Task: estimate the DFT-PBE result for the (010) Ni2AlAs surface (Pmc2_1, No. 26) (16.7-Å-thick slab) (remark: doubtful: it includes the strain energy of another functional's geometry).
Answer: γ_surf 1.03 J/m^2

Task: estimate the r²SCAN+SOC result for the (111) Tl2WCl6 surface (Fm-3m, No. 225) (17.4-Å-thick slab).
Answer: DOS near E_F (about ±0.2 eV) 1.075 states/eV per atom

Task: estimate the PBEsol+D3(BJ) result for the neutral lithium interstitial (Li_i) in wurtzite zinc sulfide (36-atom host supercell).
Answer: computed largest energy gap near the Fermi level 1.918 eV and computed gap between the highest occupied and lowest unoccupied levels 0.000 eV
As measured, undoped ZnS (2H, P63mc) has a band gap of 3.91 eV (2 K, gap at Gamma).

Q: What does PW91 give for the (0001) 4H hexagonal silver surface (11.9-Å-thick slab) (remark: doubtful: it includes the strain energy of another functional's geometry)?
A: The γ_surf is 0.72 J/m^2.
As measured, Ag (Fm-3m) has a mean surface energy of 1.14 J/m² (crystal-vapour).